Computed values

1. Cd₂Zn₃S₅(100) slab [C2], 4.4 Å thick: HISS electron affinity 4.23 eV
2. Mg₃Cd₃S₄Te₂ [Pm], neutral point defect V_{S} (next to 3 Cd and 1 Mg), 24-site supercell: HISS theoretical maximum gap around the Fermi energy 1.572 eV, theoretical E_LUMO − E_HOMO 1.572 eV